Simulation summary

compound	case	theory	remark	result
H2O on the Rh(111) surface at a hexafluoroacetylacetonate precoverage of 1.3 nm⁻²	1.57 nm² cell, hfac: hexafluoroacetylacetonate	rev-vdW-DF2	this method missed its lab check on clean surfaces	ΔE_ads (negative for stable adsorption) -1.05 eV
H2O adsorbed on Ru(10-15) precovered with 1.2 dmbd per nm²	1.69 nm² cell, dmbd: 2,3-dimethylbutadiene	RPBE//rev-vdW-DF2	the same calculation in rev-vdW-DF2 missed its lab check on clean surfaces	ΔE_ads (negative for stable adsorption) -0.34 eV
acetylacetone (enol) adsorbed on GaN(0001), with three F for every four top Ga atoms	coverage 0.95 per nm², intact	ωB97M-V//r2SCAN+rVV10	not checked against measurements; the slab has an unscreened polarization field; a bond of the surface opens	binding energy to the surface (negative if bound) -2.85 eV
H2 on Mo(110) with 3.6 preadsorbed PF3 per nm²	surface cell area 1.12 nm²	RPBE//rev-vdW-DF2	the same calculation in rev-vdW-DF2 missed its lab check on clean surfaces; it may split as it lands	ΔE_ads (negative for stable adsorption) -0.53 eV
(CH3)3CNH2 adsorbed on Ir(111) precovered with 2.9 PF3 per nm²	1.03 nm² cell	rev-vdW-DF2	this method missed its lab check on clean surfaces	ΔE_ads (negative for stable adsorption) -1.69 eV; change in adsorption energy relative to the clean surface (positive = weaker binding) -0.12 eV
AlH2F adspecies on the Al termination of NiAl(100)	-	rev-vdW-DF2	this method missed its lab check	ΔE_ads (negative for stable adsorption) -2.59 eV; formation energy, ΔE_form, using solid Al, HF gas and H2 gas as references -3.03 eV
adsorbed AlCl3 on the Al-terminated (001) surface of θ-CuAl2 with an acetylacetonate (acac) precoverage of 2.2 per nm²	1.83 nm² cell, acac: acetylacetonate	RPBE//rev-vdW-DF2	the same calculation in rev-vdW-DF2 missed its lab check on clean surfaces; the surface itself rearranges; the layer rearranges into a lower form than its reference	ΔE_ads (negative for stable adsorption) -0.50 eV
isopropanol on bare palladium(111)	molecularly adsorbed at 0.95 per nm²	vdW-DF2	the same calculation in r2SCAN+rVV10 missed its lab check	binding energy to the surface (negative if bound) -0.59 eV
Si2Cl6 adsorbate on a Mo/Si-terminated (110) slab of tetragonal MoSi2	-	optB88-vdW//rev-vdW-DF2	the same calculation in rev-vdW-DF2 missed its lab check	ΔE_ads (negative for stable adsorption) -2.11 eV; E_f [HCl(g)/SiH4(g)/H2(g) reference] -7.02 eV
pyridine adsorbed on Ge(111), with one Cl on each top Ge atom	molecularly adsorbed at 0.80 per nm²	ωB97M-V//r2SCAN+rVV10	not checked against measurements	binding energy to the surface (negative if bound) -0.33 eV
SiH4 adsorbed on Si-terminated IrSi(011) (axes b < a < c) precovered with 7.6 Si per nm²	1.57 nm² cell	r2SCAN+rVV10//rev-vdW-DF2	the same calculation in rev-vdW-DF2 missed its lab check on clean surfaces	ΔE_ads (negative for stable adsorption) -0.33 eV
Co(CH2CHCH2)(CO)3* on CoSi2(111) (Si-terminated) with 8.1 Cl per nm² pre-adsorbed	surface cell area 1.49 nm²	r2SCAN+rVV10//rev-vdW-DF2	the same calculation in rev-vdW-DF2 missed its lab check on clean surfaces; the surface itself rearranges	ΔE_ads (negative for stable adsorption) -0.48 eV; change in adsorption energy relative to the clean surface (positive = weaker binding) 0.14 eV